First-principles data

1. Mg14SbZn in P-6m2, no. 187: r²SCAN maximum ρλ over the transport axes 19.5 ×10⁻¹⁶ Ω m²
2. Al2PtZn in Cmcm, no. 63: r²SCAN computed band gap 0.00 eV